Computed values

DFT-PBEsol run on single ruthenium adatom at the Si-substituted A step (square microfacet) of Ru(0001), Si in every third edge site (remark: functionals disagree on its spin; the added element's arrangement is assumed) finished: distance to the nearest Ru atom (at the step's foot) = 2.45 Å, Bader charge (at the step's foot) = -0.03 e, magnitude of its Hirshfeld spin moment (at the step's foot) = 0.00 μB